DFT results

r2SCAN meta-GGA run on amorphous InGaZnO4, interstitial H (charge +1) (remark: not checked against measurements; a learned potential made the glass; without the cell's charged background, about 0.2 eV higher per unit of positive charge; with the core hole its sign may differ; some sites aren't minima in HSE06; some sites include a lasting rearrangement of the glass) finished: O 1s core-level shift ΔEB in the initial-state approximation, averaged over O within 4 Å of the defect excluding hydroxyl groups and referenced to those atoms without the defect (mean value for 66 sites) = 0.08 eV, defect-induced change in the average initial-state 1s binding energy of the same non-hydroxyl oxygen atoms within 4 Å of the defect (minimum across 66 sites) = -0.31 eV, initial-state O 1s ⟨EB(with defect) − EB(without defect)⟩ over the same non-OH O atoms within 4 Å of the defect (maximum of 66 sites) = 0.23 eV
r2SCAN meta-GGA run on amorphous multicomponent oxide with In, Ga and Zn cations in a mole ratio of 1:2:1, O atom (bonded to 1 In, 1 Ga and 1 Zn; 4.00 Å from the defect) at interstitial H (charge +1; as a hydroxyl; nearest metals Zn at 2.2 Å, Zn at 2.6 Å, Ga at 2.7 Å, Ga at 2.8 Å and In at 2.9 Å) (remark: not checked against measurements; a learned potential made the glass; without the cell's charged background, about 0.2 eV higher per unit of positive charge; with the core hole its sign may differ) finished: initial-state oxygen 1s core-electron binding energy minus its mean value in the film without defects = -0.34 eV, initial-state contribution to the O 1s binding energy shift, referenced to the same atom with no defect present = -0.07 eV